* K3Fe3Cl13 in P2: r²SCAN+rVV10 (remark: the magnetic order is undecided) net magnetization 0.21 μ_B/atom
* Sr2MnAlAsO3 in P4/nmm: r²SCAN atomization energy per atom 5.14 eV per atom
* defect chalcopyrite ZnGa2S4 in I-4: r²SCAN heat of formation -0.90 eV per atom
* LiOH·H2O in Pm: r²SCAN+D4 calculated density 1.56 g/cc, decomposition energy (negative if stable) 20 meV/atom [measured: LiOH(H2O) (monoclinic, C2/m): density 1.51 g/cm³]